Computed values

K2Be2O3 (P21/c, No. 14) | r2SCAN meta-GGA | formation enthalpy -2.3 eV atom⁻¹
Li8Fe4O11 (P1, No. 1) | r²SCAN+U | atomic volume 9 Å3/atom
Mg5ZnGa2 (P63/mmc, No. 194) | r2SCAN meta-GGA | Re ε_r at 633 nm wavelength -8.1 | imaginary permittivity ε″ at 633 nm 60
NaAtO3 (Pnma) | r2SCAN meta-GGA | EFG V_zz (Na) -0.95 ×10²¹ V/m² | η of the EFG at Na 0.94 | modulus of the sodium nuclear quadrupole coupling e²Qq/h 2.40 MHz | position of the highest-frequency peak in the sodium NQR spectrum 1.36 MHz | EFG V_zz (At) -79.8 ×10²¹ V/m² | η of the EFG at At 0.18
SnGe3S4 (Pm) | r²SCAN+rVV10 | atomic volume 22 Å3/atom
MgPd2Si (Cmcm, No. 63) | r2SCAN meta-GGA | bare Drude plasma energy 4.95 eV | lowest unscreened intraband plasma energy over electric-field directions 4.35 eV | lowest volume plasmon energy E_p 17.13 eV | plasmonic FOM (−Re ε/Im ε) at 633 nm 0.28 | fraction of incident sunlight absorbed by an opaque specimen 40 % | visible transmittance T_vis at a film thickness of 10 nm 27 %
Ti6InSb2 (P-62m, No. 189) | r2SCAN meta-GGA | mean Bader charge on titanium atoms 0.97 e | mean Bader charge on indium atoms -1.98 e | mean Bader charge on antimony atoms -1.92 e
Sr3Ca2Au (Immm, No. 71) | r2SCAN meta-GGA | reflectance (λ = 450 nm) 59 % | reflectance (λ = 550 nm) 67 % | reflectance (λ = 633 nm) 73 % | reflectance (λ = 650 nm) 74 %